formula	symmetry	method	remark	enthalpy of formation [eV atom⁻¹]	measured
SbB7P8	P-6m2	PBE+D3(BJ)	-	0.35	-
Co2MnMoO8	C2/m	PBE+U	-	-1.55	-
AuCuIn	F-43m	RPBE	-	-0.02	-
W2NbCrN4	P3m1	r²SCAN	-	-0.56	-
KYTi2O6	Amm2	GGA-PBEsol	-	-3.12	-
HfVCN	R3m	PET-OMat-S (machine-learned potential)	-	-1.04	-
TaTiGe2Si2	F222	MACE-MPA-0 (machine-learned potential)	-	-0.40	-
Nb4C3N	Pm-3m	PET-OMat-S (machine-learned potential)	-	-0.63	-
wurtzite aluminum antimonide	P6_3mc	r2SCAN+D3(BJ)	-	-0.23	AlSb (zincblende, F-43m): formation enthalpy -50.4 kJ/mol (298.15 K)
La3YO6	Cm	r2SCAN+rVV10	-	-3.76	-
filled skutterudite LaOs4P12	-	AM05	doubtful: it includes the strain energy of another functional's geometry	-0.69	-
ordered Hf0.5Ti0.5Ge	Amm2	GGA-PBE	-	-0.45	-
Cd3MnTe4	Pmm2	r2SCAN+rVV10	doubtful: it includes the strain energy of another functional's geometry	-0.52	-
germanium(IV) nitride	I-43d	PET-MAD-S 1.6 (machine-learned potential)	-	-0.13	Ge3N4 (phase not stated): formation enthalpy -65.3 kJ/mol (298 K)
KNaH2S2	Pm	MACE-MPA-0+D3(BJ) (machine-learned potential)	doubtful: it relaxed to a cell whose proportions differ from the given one's by over 8%	-0.84	-
ordered In0.5Ga0.5N	Cm	MACE-MPA-0 (machine-learned potential)	-	-0.21	-
GdFe8AsP4	Pmmn	PBE+U	-	-0.55	-
LiBiF4	R-3m	PBE+D3	-	-2.59	-
CoNiAl2	Imm2	MACE-MPA-0 (machine-learned potential)	-	-0.63	-
CoIrTi2CuAl5	Pm	GGA-PBE	doubtful: it includes the strain energy of another functional's geometry	-0.46	-
Heusler MnFe2Al	-	GGA-PBEsol	-	-0.22	-
WTiO4	Cmmm	r²SCAN	doubtful: it includes the strain energy of another functional's geometry	-2.62	-
Ge7Sn	P3m1	PET-MAD-S 1.6 (machine-learned potential)	-	0.04	-
GeBiGaS4	I-4m2	LDA	-	-0.34	-